{"compound": "ordered Al₀.₇₅Ga₀.₂₅As", "space_group": "P4̄3m", "method": "r²SCAN", "ρ [g/cc]": 4.093, "mean nearest-neighbour distance [angstrom]": 2.456, "unit-cell parameter a [angstrom]": 5.675, "mean bond length at the Ga site for 4-fold coordination [angstrom]": 2.463, "mean bond length at the Al site for 4-fold coordination [angstrom]": 2.455}
{"compound": "Pb3HfZrTiO9", "space_group": "P3m1", "method": "PBEsol", "ρ [g/cc]": 8.834, "mean nearest-neighbour distance [angstrom]": 2.076, "unit-cell parameter a [angstrom]": 5.741, "unit cell dimension c [angstrom]": 7.133, "mean bond length at the Zr site for 6-fold coordination [angstrom]": 2.091, "mean bond length at the Hf site for 6-fold coordination [angstrom]": 2.078}
{"compound": "In₂Ga₂Sb₃P", "space_group": "R3m", "method": "PBE", "ρ [g/cc]": 5.142, "mean nearest-neighbour distance [angstrom]": 2.665, "unit-cell parameter a [angstrom]": 4.429, "unit cell dimension c [angstrom]": 43.64, "mean bond length at the P site for 4-fold coordination [angstrom]": 2.616, "mean bond length at the Sb site for 4-fold coordination [angstrom]": 2.758}
{"compound": "NbMoO₄", "space_group": "P1", "method": "PBE+D3(BJ)", "ρ [g/cc]": 5.916, "mean nearest-neighbour distance [angstrom]": 2.041, "mean bond length at the Nb site for 6-fold coordination [angstrom]": 2.066}